Computed values

formula & symmetry & case & functional & result \\
\hline
Zn4Pd2Y & P42/mnm & (100) slab, 11.0 Å thick & optB88-vdW & electron work function 4.37 eV \\
6H-SiC & P63mc & Re-for-Si substitution (ReSi) (site 2 of 3), 1 of 24 replaced & r2SCAN meta-GGA & lattice parameter a 3.091 Å; c-axis lattice parameter 15.20 Å; average nearest-neighbor distance at the 4-coordinate dopant site 1.988 Å; volume change per atom 1.406 % \\
BiRh4Sr2Sb3 & C222 & As-for-Sb substitution (AsSb) (5-fold site), 1 of 9 replaced & DFT (PBEsol) & electronic density of states near the Fermi level (within about 0.4 eV) 0.660 states/eV per atom \\
In5P4Sb & Cm & (010) surface, 6.4 Å film & DFT (PBEsol) & surface energy 0.64 J/m² \\